Calculations on ZnO (P63mc) with Mn on 1.39% of the Zn sites (5.9×10²⁰ cm⁻³) (periodic array of neutral dopants, at the undoped r2SCAN lattice, no spin-orbit coupling) with TASK on r²SCAN geometries (remark: not checked against measurements) yield a calculated ε̄_d(maj) − E_V of the in-gap Mn d level, majority spin of 0.62 eV, a calculated lower edge of the majority-spin in-gap Mn d band relative to the VBM of 0.60 eV, a calculated top of the majority-spin Mn d impurity band in the band gap, measured from the valence band maximum of 0.65 eV, a percent occupancy of the majority-spin Mn d level in the forbidden gap of 100 % and a Mn-projected weight of the spin-majority Mn d gap state of 60 %.